Simulation summary

PBEsol ΔSCF on r2SCAN+rVV10 geometries predicts that an F atom (bonded to Si of the surface) of reacted GeF4 (split into F3GeHO (with OH from the slab, with no bond to the surface) and F (on Si)) on (101)-oriented α-cristobalite SiO₂ with a single-silanol surface concentration of 4.9 × 10¹⁴ cm⁻² (θ = 0.61 nm⁻²) (remark: not checked against measurements; other products may be lower) has an E_B(F 1s) − E_B(F 1s, F bonded to Ge in GeF₄ gas) of -1.40 eV.

r2SCAN ΔSCF on r2SCAN+rVV10 geometries gives an F atom (bonded to W; one of 4 alike) of intact adsorbed WF6 on clean (0001) face of Al₂O₃ in the alpha phase (θ = 0.73 nm⁻²) (remark: not checked against measurements; partly dissociated, with a bond stretched by over 18%; at best metastable, as a reacted form is lower; a bond of the surface opens; less sure, as electrons probably drifted into a level that the hole pulls down) an E_B(F 1s) − E_B(F 1s, F bonded to W in WF₆ gas) of -2.76 eV and a F 1s core-level shift minus its initial-state part, relative to F bonded to W in gas-phase WF₆ of -1.19 eV.

PBEsol ΔSCF on r2SCAN+rVV10 geometries predicts that an F atom (bonded to S, and to Hf of the surface) of intact adsorbed SF6 on pristine monoclinic HfO₂(1̄11) (θ = 0.76 nm⁻²) (remark: not checked against measurements; less sure, as electrons probably drifted into a level that the hole pulls down) has an E_B(F 1s) − E_B(F 1s, F bonded to S in SF₆ gas) of -0.83 eV.

RPBE ΔSCF on r2SCAN+rVV10 geometries predicts that an F atom (bonded to Mo; F-Mo 1.86 Å) of intact adsorbed MoF6 on adsorbate-free Cu(111) (θ = 1.14 nm⁻²) (remark: not checked against measurements; a charge-transfer final state, so the main line may lie higher) has a ΔBE(F 1s) vs. F bonded to Mo in MoF₆(g) (adsorbate-free surface work function Φ added) of -5.17 eV.

HSE06 ΔSCF on r2SCAN geometries predicts that a pair made of Se at a substitutional site and a F interstitial in Si (charge +1, atom: F with 1 Si at 1.62 Å, part of the defect) (remark: such values missed their lab check, which had only other elements; one k-point can split like atoms by about 0.3 eV) has a ΔE_B(F 1s) relative to F_i (q = +1) of -2.11 eV.

PBEsol ΔSCF on r2SCAN+rVV10 geometries gives an F atom (bonded to 3 Mo of the surface) of adsorbed atomic F on adsorbate-free Mo(110) (θ = 0.89 nm⁻²) (remark: not checked against measurements) a ΔBE(F 1s) vs. F bonded to H in HF(g) (adsorbate-free surface work function Φ added) of -4.85 eV.

PBEsol ΔSCF on r2SCAN+rVV10 geometries predicts that an F atom (in a molecule with no bond to the surface; bonded to H; accepting an H bond from N, donating an H bond to N) of intact adsorbed HF on β-Si3N4(0001) with 6.0 NH2 and 6.0 NH per nm² (coverage 0.67 per nm²) (remark: not checked against measurements) has an E_B(F 1s) − E_B(F 1s, F bonded to H in HF gas) of -5.38 eV.

RPBE ΔSCF on r2SCAN+rVV10 geometries predicts that an F atom (in F2N; bonded to N; accepting an H bond from O) of reacted NF3 (split into F2N (on Ti) and F (on Ti)) on TiN(111), with a full layer of O in the places of the next N, and H on one O in three (coverage 1.08 per nm²) (remark: not checked against measurements; an idealized termination; other products may be lower) has a ΔBE(F 1s) vs. F bonded to N in NF₃(g) (adsorbate-free surface work function Φ added) of -4.90 eV.

r2SCAN ΔSCF on r2SCAN+rVV10 geometries predicts that an F atom (bonded to Mo; one of 4 alike) of intact adsorbed MoF6 on p(2×2)-O/Ir(111) (0.25 ML, fcc hollow) (θ = 0.98 nm⁻²) (remark: not checked against measurements; partly dissociated, with a bond stretched by over 18%; a bond of the surface opens) has a ΔBE(F 1s) vs. F bonded to Mo in MoF₆(g) (adsorbate-free surface work function Φ added) of -4.50 eV, a ΔBE_initial(F 1s) vs. F bonded to Mo in MoF₆(g), with Φ of the adsorbate-free surface added of -2.26 eV and a core-hole screening part of the F 1s CLS relative to F bonded to Mo in an isolated MoF₆ molecule, with the pre-adsorption surface work function added to the binding energy of -2.24 eV.

RPBE ΔSCF on r2SCAN+rVV10 geometries predicts that an F atom (in F4Mo; bonded to Mo; one of 2 alike) of reacted MoF6 (split into F4Mo (on Si and Ti) and 2 × F (on Ti)) on clean (001) face of TiSi₂ in the C54 structure (θ = 0.64 nm⁻²) (remark: not checked against measurements; the thin slab distorts; the surface is metastable, as it has a lower form; other products may be lower) has a ΔBE(F 1s) vs. F bonded to Mo in MoF₆(g) (adsorbate-free surface work function Φ added) of -5.48 eV.

r2SCAN ΔSCF on r2SCAN+rVV10 geometries predicts that an F atom (bonded to Al of the surface; one of 2 alike) of reacted ClF3 (split into Cl (on Al and Ni) and 3 × F (on Al)) on bare NiAl(110) surface (θ = 1.08 nm⁻²) (remark: not checked against measurements; other products may be lower) has a F 1s BE shift (adsorbate-free surface's work function added, ref. average of the inequivalent Cl-bonded F atoms in ClF₃ gas) of -5.06 eV, an initial-state part of the F 1s shift (relative to F bonded to Cl in gaseous ClF3, the mean over its unlike such atoms, after adding the adsorbate-free surface's work function) of -2.96 eV and a final-state (screening) part of the F 1s shift (relative to F bonded to Cl in gaseous ClF3, the mean over its unlike such atoms, after adding the adsorbate-free surface's work function) of -2.10 eV.

RPBE ΔSCF on r2SCAN+rVV10 geometries predicts that an F atom (bonded to Si, and to W of the surface; F-Si 1.84 Å, F-surface W 2.12 Å; one of 2 alike) of intact adsorbed SiF4 on adsorbate-free W(110) (θ = 0.88 nm⁻²) (remark: not checked against measurements; partly dissociated, with a bond stretched by over 18%; at best metastable, as a reacted form is lower) has a ΔBE(F 1s) vs. F bonded to Si in SiF₄(g) (adsorbate-free surface work function Φ added) of -4.93 eV.

r2SCAN ΔSCF on r2SCAN+rVV10 geometries gives an F atom (in a molecule with no bond to the surface; bonded to Cl; 0.4 Å above the adsorbate-free surface's top heavy atom) of intact adsorbed ClF3 on bare amorphous InGaZnO4 (coverage 0.86 per nm²) (remark: not checked against measurements; one small patch, and a learned potential made the glass; partly dissociated, with a bond stretched by over 18%; at best metastable, as a reacted form is lower; less sure, as electrons probably drifted into a level that the hole pulls down) a ΔBE(F 1s) vs. F bonded to Cl at 1.71 Å in ClF₃(g) of -0.92 eV and a final-state (screening) part of the F 1s shift (relative to F bonded to Cl in gaseous ClF3, 1.71 Å from its heavy neighbour) of -2.10 eV.

r2SCAN ΔSCF on r2SCAN+rVV10 geometries gives an F atom (bonded to Zr of the surface) of reacted HF (split into F (on Zr) and H (on O)) on bare monoclinic ZrO2(-111) (coverage 0.75 per nm²) (remark: not checked against measurements; other products may be lower) an E_B(F 1s) − E_B(F 1s, F bonded to H in HF gas) of -5.30 eV, a F 1s BE shift, initial-state part (reference: F bonded to H in gas-phase HF) of -1.37 eV and a F 1s core-level shift minus its initial-state part, relative to F bonded to H in gas-phase HF of -3.93 eV.

PBEsol ΔSCF on r2SCAN+rVV10 geometries predicts that an F atom (bonded to 3 Ru of the surface) of reacted SF4 (split into F3S (on Ru) and F (on Ru)) on Ru(0001)-(2×2) with 0.25 ML of O in hcp sites (θ = 0.99 nm⁻²) (remark: not checked against measurements; other products may be lower) has a F 1s BE shift (adsorbate-free surface's work function added, ref. average of the inequivalent S-bonded F atoms in SF₄ gas) of -5.42 eV.